Computed values

[DD-r2SCAN] wurtzite GaN in P63mc, O on N's site next to S on N's site, net spin 1 μB at charge +1 and 0 μB at charge 0 (remark: one charge is never the lowest (negative U); the pair isn't bound at some charges; one vibration describes it poorly; from an extrapolated curve; such barriers missed their lab check, and real ones can be far lower): Marcus barrier for electron capture in charge state +1 = 0.08 eV, Marcus hole-capture barrier, q = 0 = 0.97 eV
[DD-PBE0 on HSE06 geometries] α-quartz silicon dioxide, complex of a C substitutional on Si and a Hf substitutional on Si, charge +1, spin 1/2, about C1 symmetry, nucleus: C with 3 O at 1.25 to 1.30 Å, part of the defect, 2.6 Å from the atom with the most spin: A_iso(¹³C) = -0.24 MHz, dipolar part of the ¹³C hyperfine interaction, (A∥ − A_iso)/2 = 1.06 MHz, net unpaired spin inside the atomic Voronoi polyhedron = 0.000 electrons
[r²SCAN] Zn₄SeS₃ in P4̄3m, B substitutional on Se, chemically ordered alloy: minimum B–S interatomic distance in charge state +5 = 1.84 Å, B dopant offset from the lattice site at q = +5 = 2.82 Å, minimum B–S interatomic distance in charge state +3 = 1.86 Å, B dopant offset from the lattice site at q = +3 = 2.34 Å
[harmonic transition-state theory on rev-vdW-DF2] the reaction CH2OH* → HCHO* + H* on Si/Ti-terminated Ti5Si3(0001) (remark: this method missed its lab check on barriers; the program warned about an electronic state): log10 of the forward rate constant in s⁻¹ at 200 °C = 8.3, log10 of the forward rate constant in s⁻¹ at 300 °C = 9.1, log10 of the forward rate constant in s⁻¹ at 400 °C = 9.7, log10 of the reverse rate constant in s⁻¹ at 300 °C, per site at unit coverages = -7.8
[RPBE//rev-vdW-DF2] reaction Ru(dmbd)(CO)3* → Ru(CO)3* + dmbd* on Ru(10-15) precovered with 11.8 H per nm², 1.69 nm² cell, dmbd: 2,3-dimethylbutadiene (remark: the clean surface was searched harder than the layer; DFT didn't follow the whole path; it binds differently on the clean surface): coverage-induced shift of the transition-state energy from its clean-surface value, both relative to the gas phase = 2.67 eV
[r2SCAN + one-dimensional multiphonon theory with HSE06 coupling] hexagonal lanthanum(III) oxide, C substitutional on La, total magnetization (μB): 1 for q = -2, 2 for q = -3, metastable minimum for q = -2 (remark: one charge is never the lowest (negative U); the same atoms are lower as another defect; the carrier changes its orbital on the way; such values missed their lab check badly, and real capture can be far faster): σn(T = 300 K) for direct multiphonon capture of an electron at a defect of charge -2 = 1e-17 cm²
[PBEsol on HSE06 geometries] β-Ga2O3 in C2/m, F on O's site next to Li on Ga's site, charge +1, spin 1, on the Ga site with 4 O at a mean 1.84 Å and the O site with 3 Ga at a mean 1.91 Å, about Cs symmetry, nucleus: Ga with 4 O at 1.83 to 1.86 Å, 3.31 Å from the atom with the most spin, mean of 2 alike: nuclear quadrupole coupling constant (NQCC) of gallium-69 = 17.3 MHz, net unpaired spin inside the atomic Voronoi polyhedron = -0.001 electrons
[r2SCAN on HSE06 geometries] monoclinic HfO2 in P21/c, Mg on Hf's site next to Sc on Hf's site, charge 0, spin 1/2, about C1 symmetry, nucleus: O with 1 O at 1.33 Å, 1 Sc at 2.28 Å, 1 Hf at 2.30 Å and 1 Mg at 2.44 Å, with the most spin: net unpaired spin inside the atomic Voronoi polyhedron = 0.397 electrons
[r2SCAN+rVV10//rev-vdW-DF2] adsorbed SiH₂Cl₂ on the Si-terminated (111) surface of NiSi₂ at a preadsorbed Si coverage of 15.6 atoms nm⁻², slab area 1.15 × 10⁻¹⁴ cm² per cell (remark: the same calculation in rev-vdW-DF2 missed its lab check on clean surfaces): E_ads (negative if bound) = -0.32 eV, adsorption energy difference from the bare surface (positive if weaker) = 0.04 eV
[detailed balance with unit sticking on r2SCAN+rVV10//rev-vdW-DF2] CHCCHCO on Al/Ru-terminated RuAl(110) (remark: the same calculation in rev-vdW-DF2 missed its lab check on binding energies; the slab's lower magnetic state isn't used): base-10 logarithm of the desorption rate constant in s⁻¹ at 200 °C = -30.6, base-10 logarithm of the desorption rate constant in s⁻¹ at 300 °C = -21.8, base-10 logarithm of the desorption rate constant in s⁻¹ at 400 °C = -15.6
[HSE06 on r2SCAN+rVV10 geometries] wz-Al₀.₇₅Sc₀.₂₅N:Zn,Zr with 2.08% Zn and 2.08% Zr as percentages of all cation sites, zero stress, single Al₃₄Sc₁₂ZrZnN₄₈ SQS, lowest-energy unconstrained switching path found, 48 f.u. reversed: calculated band gap (at the transition state) = 4.01 eV
[G0W0@ωB97X-D3(BJ)//ωB97X-D3(BJ)] gaseous In(iPr-fmd)2, name: bis(N,N'-diisopropylformamidinato)indium (remark: not checked against measurements): EB of occupied level 19 (numbered from the HOMO, degenerate levels grouped) = 16.3 eV, EB of occupied level 20 (numbered from the HOMO, degenerate levels grouped) = 18.3 eV, EB of occupied level 21 (numbered from the HOMO, degenerate levels grouped) = 18.5 eV, EB of occupied level 22 (numbered from the HOMO, degenerate levels grouped) = 18.5 eV, EB of occupied level 23 (numbered from the HOMO, degenerate levels grouped) = 19.9 eV, EB of occupied level 24 (numbered from the HOMO, degenerate levels grouped) = 22.1 eV
[ωB97X-D3(BJ)] gaseous YCl3(thf)⁻, doublet, anion of: trichloro(tetrahydrofuran)yttrium: zero-point energy = 3.327 eV
[HSE06 on r2SCAN geometries] amorphous In-Ga-Zn-O (In:Ga:Zn = 2:1:2), O atom (bonded to 2 In and 2 Zn; 3.59 Å from the defect) at an O vacancy (charge +2; the missing O was bonded to 2 In and 1 Zn; nearest metals In at 1.7 Å, In at 2.4 Å, Zn at 2.8 Å, Ga at 3.1 Å and Zn at 3.5 Å) (remark: such values missed their lab check; a learned potential made the glass; the sign means little, as η is near 1): nuclear quadrupole coupling constant C_Q of ¹⁷O = 3.07 MHz
[rev-vdW-DF2] conversion of 4 IrF₆ and 10 SiH₄ gas molecules into one formula unit of solid Ir₄Si₅ plus 5 SiF₄, 18 H₂ and 4 HF in the gas phase (remark: this method missed its lab check, putting depositions too far uphill): electronic contribution to the reaction energy = -56.52 eV, reaction free energy at 200 °C with each gas at 1 bar = -63.43 eV, reaction free energy at 300 °C with each gas at 1 bar = -64.81 eV, reaction free energy at 400 °C with each gas at 1 bar = -66.24 eV
[rev-vdW-DF2] dissociation of adsorbed Cp into adsorbed cyclo[CCHCHCHCH] and an adsorbed H atom on the Al-terminated Ni₂Al₃(101̄1) surface (remark: this method missed its lab check; a much lower path may exist): activation barrier relative to the adsorbed reactant = 1.57 eV
[HSE] CO on S's site in free-standing monolayer 1T-SnS2 (remark: such values missed their lab check): transition level ε(+/0) measured from the VBM = 1.31 eV, donor ionization energy (+/0) = 1.22 eV, (+1/0) transition level referenced to vacuum = -6.14 eV, acceptor ionization energy (0/-) = 2.61 eV, transition level ε(0/-) measured down from the CBM = -0.08 eV, (0/-1) transition level referenced to vacuum = -4.84 eV
[rev-vdW-DF2] clean (111) surface of aluminum, band of the antisymmetric N-C stretch of CH3 bonded to N (mixed with the rock of CH3 bonded to N; the lower in wavenumber of 2 such; one mode per cell) at the reacting site after the step SiMe3* → SiMe2* + Me* (earlier: SiMe3(NMe2) dissociates at its bond to NMe2), computational cell 1.1 nm² in area (remark: such values missed their lab check in r2SCAN+rVV10; the product may have lower forms): harm. freq. = 1011 cm⁻¹
[PBEsol on HSE06 geometries] zircon (ZrSiO₄), La substitutional on Zr, charge 0, spin 1/2, about C1 symmetry, nucleus: O with 1 Si at 1.66 Å and 2 Zr at 2.21 to 2.30 Å, 2.27 Å from the atom with the most spin (remark: the defect's images may have set the spin's place): ¹⁷O isotropic hyperfine coupling constant = -32.6 MHz, uniaxial hyperfine constant b of the oxygen-17 nucleus (A∥ = a + 2b) = -48.2 MHz, net unpaired spin inside the atomic Voronoi polyhedron = 0.304 electrons
[harmonic transition-state theory on RPBE//rev-vdW-DF2] bond-breaking step CH₃CH₂I* → CH₂CH₂I* + H* on oxygen-precovered molybdenum (110), 10.7 O nm⁻², slab area 1.12 × 10⁻¹⁴ cm² per cell (remark: the layer rearranges into a higher form than its reference, and a lower one may exist; the layer rearranges into a lower form than its reference; the layer has a lower arrangement that the search missed; the barrier may be too high, as the path starts above the reactants' lowest state; further bonds break past the saddle): log10 of the reverse rate constant in s⁻¹ at 300 °C, per site at unit coverages = 6.4
[r2SCAN+rVV10 on rescaled r2SCAN geometries] titanium monocarbide in Fm3̄m, Cl trapped at a vacancy of C, Cl coordinated by 6 Ti and 12 C, vacancy formation energy included, Cl referenced to Cl₂ gas and removed C to elemental C (remark: not checked against measurements): E_sol (no ZPE) = 0.22 eV, energy of dissolution (r2SCAN ZPVE included) = 0.27 eV
[r²SCAN] amorphous oxide of In and Ga in the atomic ratio 3:1, O atom (bonded to 3 In; 3.89 Å from the defect) at an O vacancy (charge 0; the missing O was bonded to 3 In and 1 Ga; nearest metals In at 1.8 Å, In at 2.0 Å, Ga at 2.1 Å, In at 2.7 Å and Ga at 3.7 Å) (remark: such values missed their lab check; a learned potential made the glass; it may ionize in a larger cell): nuclear quadrupole coupling constant C_Q of ¹⁷O = 4.86 MHz, η (EFG) = 0.40
[HSE] diamond cubic silicon, Bi–vacancy pair (E center), lowest-energy configuration for each charge state (remark: the spin is unsure; it may have changed its form): strain-induced change in formation energy of the defect in charge state 0, most favourable orientation, (001) biaxial strain of -2% = -414 meV
[rev-vdW-DF2] the reaction Hf(cyclo[CCHCHCHCH])(N(CH3)2)3* → Hf(N(CH3)2)3* + cyclo[CCHCHCHCH]* on Si-terminated HfSi(210) (axes b < c < a) (remark: this method puts whole depositions too far uphill; an adsorbate's ring lies on the surface, and has nearly left its metal): ΔE of reaction with adsorbates at infinite separation = -0.33 eV
[r2SCAN+rVV10] Al,Nb-codoped polar orthorhombic HfO₂ (Pca2₁) with 6.25% Al and 6.25% Nb on the cation sites, (001) film, -2% biaxial strain, Hf₂₈Al₂Nb₂O₆₄ SQS cell, homogeneous polarization switching via Pbcm with O crossing the cation planes (remark: this method missed its lab check; real films switch at far lower fields): ideal coercive field from the steepest point of the switching energy profile, forward = 16.0 MV/cm, backward-switching intrinsic Ec, from the steepest gradient of the energy–polarization path = 15.0 MV/cm
[r²SCAN] amorphous In-Ga-Zn-O (In:Ga:Zn = 1:4:1), O atom (bonded to 1 Ga and 2 Zn; 2.40 Å from the defect) at an O vacancy (charge 0; the missing O was bonded to 1 In, 1 Ga and 1 Zn; nearest metals In at 2.3 Å, Zn at 2.3 Å, Ga at 2.6 Å, Ga at 2.6 Å and Zn at 3.2 Å) (remark: not checked against measurements; a learned potential made the glass; it may ionize in a larger cell; includes a lasting rearrangement of the glass; with the core hole its sign may differ): initial-state O 1s core-level shift (CLS) from the mean O binding energy in the defect-free film = 0.07 eV, initial-state O 1s core-level binding energy shift relative to the same atom in the defect-free structure = 0.15 eV
[r2SCAN on HSE06 geometries] bixbyite indium sesquioxide in Ia3̄, Au substitutional on In, charge +1, spin 1/2, on the In site with 6 O at a mean 2.18 Å, about Ci symmetry, nucleus: In with 6 O at 2.12 to 2.28 Å, 3.38 Å from the atom with the most spin, mean of 2 alike (remark: this charge is never the stable one; the isotropic part lacks core polarization): isotropic part of the ¹¹⁵In hyperfine interaction = -54.6 MHz, b(¹¹⁵In) (A∥ = a + 2b) = -0.89 MHz
[binary-encounter-Bethe (BEB) theory on G0W0 levels//ωB97X-D3(BJ)] gaseous TiF(OH)2, name: fluorodihydroxotitanium (remark: not checked against measurements): total electron ionization (EI) cross-section maximum = 9.05 Å², electron energy E_max at peak ionization cross section = 96 eV
[r2SCAN+rVV10] uncharged 180° domain wall in an SnS-type monolayer of PbSnS₂ (Sn and S above, Pb and S below), started on a row with a lower metal, two walls per 6 cells (remark: not checked against measurements; the wall may be at a saddle, and functionals differ widely): DW energy EDW (negative if the striped state is preferred) = 19.47 meV/Å, maximum polar displacement between domain walls normalized to the single-domain value = 0.92
[rev-vdW-DF2] TiCpCl3 adsorbed on Si-terminated C54-TiSi2(111) precovered with 8.8 Si per nm², slab area 1.82 × 10⁻¹⁴ cm² per cell (remark: this method missed its lab check on clean surfaces; the search may have missed a lower arrangement of the layer): E_ads (negative if bound) = -0.68 eV
[PBEsol + non-self-consistent spin-orbit coupling on rescaled r2SCAN geometries] gold in Fm3̄m, free-standing 1.19 nm thick (111) film, thickness: 5 atomic layers, top-side adsorbate: ordered H at 6.8 atoms/nm², temperature: 300 K, transport direction: [101̄] (remark: not checked against measurements): width-normalized ballistic conductance at ΔEF = -0.2 eV = 10.3 G₀/nm, width-normalized ballistic conductance at ΔEF = -0.1 eV = 9.94 G₀/nm, width-normalized ballistic conductance at ΔEF = +0.1 eV = 10.7 G₀/nm, width-normalized ballistic conductance at ΔEF = +0.2 eV = 11.2 G₀/nm
[HSE06 on r2SCAN geometries] amorphous In-Ga oxide (In:Ga = 1:1), O atom (bonded to 2 In and 2 Ga; to 1 In and 2 Ga without the defect; 3.49 Å from the defect) at an O vacancy (charge 0; the missing O was bonded to 1 In and 2 Ga; nearest metals In at 1.3 Å, Ga at 1.6 Å, In at 3.5 Å, Ga at 3.5 Å and Ga at 3.5 Å) (remark: such values missed their lab check; a learned potential made the glass; includes a lasting rearrangement of the glass; the sign means little, as η is near 1): nuclear quadrupole coupling constant C_Q of ¹⁷O = -2.91 MHz